formula & case & method & remark & mean Cl-Si ICOHP for added chlorine bonded to 1 Si [eV] & mean Cl-Si bond order (ICOBI) for added Cl bonded to 1 Si \\
\hline
initially bare α-quartz SiO2(0001), closed by siloxane bridges, after replacing 2.8 O per nm² by 2 Cl each & 1.44 nm² cell & r²SCAN+rVV10 & a rebuilt layer, which a real surface needn't reach; from a provisional projection & -8.31 & 0.93 \\